Calculated properties

formula	symmetry	theory	result
rhombohedral NaPb2O4	R-3m, No. 166	r²SCAN	volume 16.4 A^3/atom
tetragonal Sc3Hf2Co2Pd4In2Sb3	I-4m2, No. 119	r2SCAN+rVV10	formation energy -0.70 eV atom⁻¹